DFT results

Task: estimate the r2SCAN meta-GGA result for La3Co4Al4 [I-43m].
Answer: Al 3p electron count per atom (filled states) 2.2 and occupied Al 3p band center relative to the Fermi level -2.14 eV